First-principles data

According to r2SCAN+rVV10 with HSE06 band edges, the gallium oxide (0001) [R-3c]/cadmium sulfide (0001)A [P63mc] interface has a hole barrier from Ga2O3 into CdS of -1.08 eV and an electron barrier from CdS into Ga2O3 of 1.37 eV.
According to r2SCAN+rVV10 with HSE06 band edges, the lead fluoride (110) [Fm-3m]/calcium orthostannate (010) [Pbam] interface has a hole barrier from PbF2 into Ca2SnO4 of 0.00803 eV and an electron barrier from Ca2SnO4 into PbF2 of 0.962 eV.